Calculated properties

At the transition-state theory on r2SCAN+rVV10 level, the reaction O-H* + MoO2Cl2 → O-MoO2Cl* + HCl at a full inhibitor layer of butyltrihydroxysilane (bound by Si(nBu)(OH)3 + H* → SiC4H11O2* + H2O; 2.8 per nm²), less one molecule per cell, on amorphous SiO2 with 4.1 OH per 100 Å² of surface (1.45 nm² periodic slab, gas held at 10 Pa) (remark: not checked against measurements; one patch of a glass that a learned potential made; the slab has a lower form; with estimated vibrations) shows a log10 of the rate constant of desorption of the gaseous product in s⁻¹ (400 °C) of 12.8 and a log10 of the reaction probability per collision (400 °C) of -0.9.